First-principles data

Ti2Cu3Al (Cmmm) was studied in GGA-PBEsol, where its enthalpy of formation equals -0.2 eV per atom.
ordered Sn0.5Ge0.5S0.5Te0.5 (Pm, monoclinic) (+3% strain along the [010] axis, no transverse cell relaxation) was studied in r²SCAN+rVV10, where its average nearest-neighbor distance ⟨d_NN⟩ equals 2.636 Å, its d_min(Te–first shell) equals 2.736 Å and its distance from Te to its farthest first-shell neighbor equals 2.935 Å.
Within Stillinger-Weber (force field), ordered CdS0.25Se0.75 (P3m1, trigonal) is found to have a B_0 of 55 GPa.
KPF6 (potassium hexafluorophosphate) (R-3, rhombohedral) (+1.8% shear deformation between [0001] and [11-20]) was studied in HISS, where its conduction-band effective mass equals 0.59 m₀.
Within GGA-PBEsol, GaAuTi (P-6m2, hexagonal) is found to have an elastic modulus C33 of 206.4 GPa, an elastic modulus C44 of 58.61 GPa, a maximum zone-centre vibrational frequency of the computational cell of 248.8 cm-1, a ν_VRH of 0.306, a polycrystalline longitudinal elastic wave velocity v_l of 4.640 km s⁻¹ and a transverse elastic wave velocity in the polycrystal of 2.452 km s⁻¹.
Within r²SCAN, BiMg6Ca3Sb2As3 (P31m, trigonal) is found to have a direction-averaged hole mass m_h (harmonic mean) of 0.275 m₀.
Pt5CrAs (P4/mmm, tetragonal) was studied in GGA-PBEsol, where its volume equals 15 Å3/atom.
AgAuSr (C2/m, monoclinic) was studied in GGA-PBEsol, where its DOS within ~0.2 eV of E_F equals 0.325 states/eV per atom.
Within HSE06, Al6BAs7 (R3m, rhombohedral) (+0.75% equibiaxial strain in (0001)) is found to have a volume of 22 Å3/atom.
Within r²SCAN, In2B3N3P2 (I-4m2, tetragonal) is found to have a volume of 13 Å3/atom.
Within MACE-MPA-0 (machine-learned potential), AgPS2 (P4mm, tetragonal) is found to have a min. optical phonon freq. at Γ (imag. as negative) of -233.6 cm-1.
Zn2Ir2VTiMg2 (P-4m2, tetragonal) was studied in HSE06, where its computed energy gap equals 0.0 eV.
Within r²SCAN+SOC, Pt2In (P63/mmc) (at 15 GPa) is found to have a DOS within ~0.2 eV of E_F of 0.270 states/eV per atom.
Within r²SCAN, TlSe-type In0.5Ga0.5Se (+2.4% [110] uniaxial strain) is found to have an energy relative to the unstrained structure of 1.549 meV atom⁻¹ and an applied uniaxial stress (σ > 0 for tension) of 0.783 GPa.
Within MS-B86bl, ordered Mg0.5Zn0.5Se (I-42d, tetragonal) is found to have an enthalpy of formation of -1.0 eV per atom.
PdSnTe3Se (P3m1, trigonal) (+1.5% equibiaxial strain in (0001)) was studied in HSE06, where its computed energy gap equals 0.0 eV.